Formula & Space group & System & Method & Remark & Result \\
\hline
Pb3CdSe4 & Amm2 & at 1 GPa & GW (G₀W₀@HSE06) & - & median energy of optical transitions 3.394 eV \\
AuZnI3 & C2/m & on the lattice of InZnI3 & rev-vdW-DF2 & doubtful: a control may not isolate what it is meant to, or may not be quite as described & median energy of optical transitions 5.409 eV \\
Ba5As2OSe & P4/mmm & - & GGA-PBEsol & - & median energy of optical transitions 3.207 eV; hole eff. mass (directional harmonic avg.) 0.262 m_0 \\
HfSiC2 & R3m & - & GGA-PBEsol & - & median energy of optical transitions 4.030 eV \\
ZnIn2O4 (zinc indate) & Cmcm & - & GGA-PBEsol & - & median energy of optical transitions 6.603 eV \\
Ga2AlN2P & Imm2 & +1% biaxial strain in the (010) plane & GAM & - & median energy of optical transitions 5.721 eV; energy difference ΔE with respect to the unstrained lattice 2.111 meV per atom; average in-plane stress (σ_xx + σ_yy)/2 (tensile > 0) 2.498 GPa \\
SrPbHf2O6 & Imm2 & +1.5% biaxial strain in the (100) plane, other dimensions held & r²SCAN & - & median energy of optical transitions 7.407 eV; energy difference ΔE with respect to the unstrained lattice 7.331 meV per atom; average in-plane stress (σ_xx + σ_yy)/2 (tensile > 0) 5.668 GPa \\
TlRbK2Cl4 & P2/m & - & r²SCAN & - & median energy of optical transitions 9.315 eV \\